Simulation summary

| crystal | symmetry | theory | lowest optical phonon at the zone centre (negative if imaginary) [cm⁻¹] |
|---|---|---|---|
| tetragonal Rh3NiCu2 | #99 | PET-OMat-S (machine-learned potential) | 89.14 |